First-principles data

Formula; Symmetry; Theory; Unit-cell edge length a [Å]; expt.
B2 LuAu; Pm-3m; PBE; 3.536; a = 3.495 Å (CsCl type, 298 K)